Computed values

According to DFT-PBEsol, Cs2ZnSnTe4 (I-42m) has a frequency of the lowest Γ-point optical mode (negative values denote imaginary frequencies) of 38.19 cm^-1.
According to DFT-r2SCAN, HfMoGe (Pnma) (-0.5% biaxial strain in the (010) plane) has a density of states within about 0.4 eV of the Fermi energy of 0.411 states/eV per atom, a strain energy of 0.659 meV atom⁻¹ and an avg. in-plane stress (+ = tension) of -1.308 GPa.
At the DFT-r2SCAN level, rhombohedral sodium silver scandium chloride NaAg₂ScCl₆ (R-3, #148) (-2% axial strain in the [1-100] direction) shows a static relative permittivity of 9.7.
At the DFT-PBEsol level, cubic lithium potassium aluminum chloride LiK₂AlCl₆ (Fm-3m, #225) shows an atomic volume of 22.7 Å3/atom.
At the DFT-HSE06 level, CaFe2Al3 (P4/mmm) (+2.25% shear strain between [110] and [001]) shows a frequency of the lowest Γ-point optical mode (negative values denote imaginary frequencies) of 107.0 cm^-1.
According to optB88-vdW, rhombohedral lithium zinc hydride LiZnH₃ (R-3c, #167) has a calculated band gap of 2.62 eV.
At the DFT-PBEsol level, BeZn2CdTe4 (Pm) shows a calculated band gap of 1.41 eV.
According to G0W0+BSE, orthorhombic LiO₂Cl (Cmcm, #63) has a lowest direct exciton binding energy of 3.320 eV, an optical gap (lowest bright exciton) of 6.962 eV and a n at 589 nm including e–h interaction of 1.587.
At the DFT (LDA) level, monoclinic lead cadmium tin selenide PbCdSn₂Se₄ (P2/m, #10) (ε_biax = -0.8% in the (001) plane) shows an atomic volume of 24.9 Å3/atom.
According to rSCAN, hexagonal ZnMo₄GeC₂ (P-6m2, #187) has a formation energy of -0.10 eV per atom.
At the DFT-HSE06 level, monoclinic In₂SbGaAlAs₅ (Cm, #8) (+1.5% axial strain in the [001] direction) shows a calculated Eg^dir of 1.064 eV.
At the DFT-r2SCAN level, orthorhombic In₂B₃As₂Sb₃ (Imm2, #44) shows a density of 5.861 g/cm3, a mean nearest-neighbor separation of 2.352 Å, a lattice constant a of 3.854 Å, a unit-cell edge length b of 3.908 Å, a c of 29.24 Å and an average B-site bond length (4 nearest neighbors) of 2.290 Å.